DFT results

Compound; Theory; Minimum bond length from adsorbed-species aluminum to surface zirconium [Å]; Shortest Al(adsorbate)–Al(surface) bond length [Å]; Minimum bond length from adsorbed-species bromine to surface aluminum [Å]; Longest intra-adsorbate Al-Br bond length [Å]
adsorbed AlBr3 on the Al-terminated ZrAl3(110) slab in the D0₂₃ structure; rev-vdW-DF2; 2.79; 2.82; 2.53; 2.61